Simulation summary

Q: What does DFT (PBE) give for GeScSbSe₄ (space group I4̄m2) (remark: doubtful: it includes the strain energy of another functional's geometry)?
A: The formation energy is -0.63 eV atom⁻¹.

Q: What does HSE06@PBE give for SnGe3O8 (space group Immm) (+2.4% uniaxial strain along [010])?
A: The calculated smallest direct gap is 2.865 eV.

Q: What does PBE+rVV10L give for ScTiO₃ (space group Pm3̄m) (pressurized to 4 GPa)?
A: The density of states within about 0.2 eV of the Fermi energy is 0.537 states/eV per atom.

Q: What does DFT-LDA give for AlGaP2 (space group P-4m2)?
A: The static dielectric constant ε0 is 11.5.

Task: estimate the DFT (PBE) result for MgMnSe₂ (space group Cm) (keeping the MgMnS₂ lattice) (remark: doubtful).
Answer: density of states within about 0.2 eV of the Fermi energy 0.303 states/eV per atom

Task: estimate the DFT (PBE) result for IrCoGeSi (space group P2₁) (uniaxially strained by -1.5% along [100]).
Answer: elastic strain energy 1.385 meV/atom and uniaxial stress σ (positive in tension) -2.311 GPa

Task: estimate the r2SCAN+D3(BJ) result for BiSbSTe2 (space group R3m).
Answer: hole effective mass (harmonic mean over directions) 0.326 m_0

Task: estimate the DFT (PBEsol) result for CoAu2CuSn4 (space group P2/m).
Answer: density of states within about 0.2 eV of the Fermi energy 0.508 states/eV per atom

Task: estimate the PBE0 result for BP (space group R-3m).
Answer: calculated bandgap energy 2.13 eV
Experimentally, BP (F-43m) has a band gap of 2.0 eV (298 K).

Task: estimate the DFT (PBE) result for TiNb₂N₃ (space group I4/mmm) (uniaxially strained by +1% along [110]).
Answer: lattice parameter a 3.104 Å, length of lattice vector c 13.07 Å, volumetric mass density 7.272 g cm⁻³, average distance from each atom to its closest neighbor 2.147 Å, d_min(N–first shell) 2.109 Å and longest center-to-vertex distance in the N coordination polyhedron 2.229 Å

Q: What does r2SCAN meta-GGA give for LiCaLaHf₃O₉ (space group P3m1)?
A: The calculated bandgap energy is 4.04 eV.

Q: What does DFT (PBEsol) give for La₂NiO₄ (space group Fmmm) ((110) biaxial strain, ε = +1.2%)?
A: The maximum spin magnetic moment on a single atom is 1.148 μB, the elastic strain energy is 2.489 meV/atom and the direction-averaged in-plane stress σip (positive for tension) is 2.700 GPa.
Measurements on unstrained La2NiO4 (phase not stated) find an ordered moment of 1.68 μB (for Ni, neutron diffraction).